{"compound": "tetragonal ordered Hf0.25Ti0.25Zr0.5O2", "space_group": "P-42m", "system": "+3% axial strain along [001] at fixed cross-section", "method": "PBE", "strain energy per atom [meV atom⁻¹]": 9.030, "σ (uniaxial, tension positive) [GPa]": 8.132}
{"compound": "rhombohedral ordered Sc0.5In0.5N", "space_group": "R-3m", "system": "+3% (10-10) biaxial strain", "method": "PET-OMAD-S+D3(BJ) (machine-learned potential)", "strain energy per atom [meV atom⁻¹]": 23.18, "⟨σ∥⟩ (tension positive) [GPa]": 10.12}
{"compound": "orthorhombic CoCrO4", "space_group": "Cmcm", "system": "+2.4% biaxial strain parallel to (010), zero out-of-plane strain", "method": "MACE-MPA-0 (machine-learned potential)", "strain energy per atom [meV atom⁻¹]": 6.829, "⟨σ∥⟩ (tension positive) [GPa]": 3.243}
{"compound": "tetragonal ordered Ga0.4Al0.6As", "space_group": "I-4m2", "system": "-0.8% (001) biaxial strain", "method": "CHGNet 0.3.0 (machine-learned potential)", "strain energy per atom [meV atom⁻¹]": 0.217, "⟨σ∥⟩ (tension positive) [GPa]": -0.164}
{"compound": "tetragonal Li2MnCoP2", "space_group": "P-4m2", "system": "+1% biaxial strain parallel to (001), zero out-of-plane strain", "method": "MACE-MPA-0 (machine-learned potential)", "strain energy per atom [meV atom⁻¹]": 1.616, "⟨σ∥⟩ (tension positive) [GPa]": 1.867}
{"compound": "rhombohedral HgIn", "space_group": "R-3m", "system": "+2.4% (0001) biaxial strain", "method": "r2SCAN+SOC", "remark": "doubtful", "strain energy per atom [meV atom⁻¹]": 1.533}
{"compound": "trigonal TeSe", "space_group": "P3_221", "system": "+1.6% biaxial strain parallel to (0001), zero out-of-plane strain", "method": "LDA", "strain energy per atom [meV atom⁻¹]": 3.122, "⟨σ∥⟩ (tension positive) [GPa]": 1.079}
{"compound": "rhombohedral Hf3Si3N8", "space_group": "R3", "system": "under uniaxial strain of +1.5% in the [0001] direction", "method": "PET-MAD-S 1.6+D3(BJ) (machine-learned potential)", "strain energy per atom [meV atom⁻¹]": 2.752, "σ (uniaxial, tension positive) [GPa]": 5.101}
{"compound": "cubic ordered InSb0.25As0.75", "space_group": "P-43m", "system": "[110]–[001] shear strain: +1.12%", "method": "GFN1-xTB (tight binding)", "strain energy per atom [meV atom⁻¹]": -6.370, "shear stress [GPa]": 0.149}
{"compound": "InGaP2", "space_group": "Pmn21", "system": "-1% uniaxial strain along [100]", "method": "MACE-MPA-0+D3(BJ) (machine-learned potential)", "strain energy per atom [meV atom⁻¹]": 0.682, "σ (uniaxial, tension positive) [GPa]": -0.956}
{"compound": "orthorhombic ordered WS0.5Se1.5", "space_group": "Pmn2_1", "system": "-2.25% biaxial strain parallel to (001), zero out-of-plane strain", "method": "GFN1-xTB (tight binding)", "strain energy per atom [meV atom⁻¹]": 12.89, "⟨σ∥⟩ (tension positive) [GPa]": -5.262}
{"compound": "tetragonal KBa4Sb3O", "space_group": "I4/mcm", "system": "-2.25% (010) biaxial strain", "method": "r2SCAN", "strain energy per atom [meV atom⁻¹]": 6.608, "⟨σ∥⟩ (tension positive) [GPa]": -1.329}